Calculated properties

SevenNet-0 (machine-learned potential) gives Pt<sub>6</sub>SiGe<sub>2</sub> (P-6) (remark: doubtful: the cell and its end members may not have kept one structure) an E<sub>mix</sub> (ref. Pt<sub>2</sub>Ge and Pt<sub>2</sub>Si, both P-62m) of 4.221 meV atom⁻¹.